Calculated properties

Task: estimate the WC result for MnFe (Pm-3m).
Answer: D(E) averaged from about 0.2 eV below to about 0.2 eV above EF 1.106 states/eV per atom, average band velocity magnitude at EF 3.174 10⁵ m/s, spin polarization near the Fermi level 50.44 %, Voigt–Reuss–Hill shear modulus 109.7 GPa, Hill-averaged Young's modulus 288.1 GPa and stiffness matrix element C11 330.3 GPa